DFT results

Task: estimate the r2SCAN meta-GGA result for Re substituting for Mo at the Σ9 (114)[1-10] symmetric tilt grain boundary in bcc Mo (1 Re per 0.21 nm² of GB, tension ⊥ GB, 0 K, fixed lateral cell, 36-site bicrystal, min. lateral size 4.5 Å, GB–GB distance 14 Å, ε = 0 at the clean bicrystal's length).
Answer: distance between the Mo-Mo neighbours that the load stretches most (at 0% strain) 3.11 Å and radius of the largest empty sphere between nuclei at 0% strain 2.1 Å